First-principles data

Compound & Space group & Case & Method & Computed band gap [eV] \\
\hline
Al1 Cu1 Ni1 Zn1 & #99 & - & r²SCAN & 0.00 \\
Br3 Rh1 & #12 & nanosheet, 2-layer slab & HISS & 3.48 \\
In3Ga3Al4P6Sb4 & Cm & - & HSE06 & 0.26 \\
In4 Sc1 Y3 & #123 & - & HSE06 & 0.00 \\
Pt1 Si1 Zr1 (10-10) & #189 & 20.8 Å thick film & N12 & 0.00 \\
GdLa2O3 & P-3m1 & - & HSEsol & 0.00 \\
In2 La1 Rh1 (001) & #63 & 11.9 Å thick film & HSE06 & 0.00 \\
YRh2PdGa4 & R-3m & (11-20) surface, 8.4 Å film & HSE06 & 0.00 \\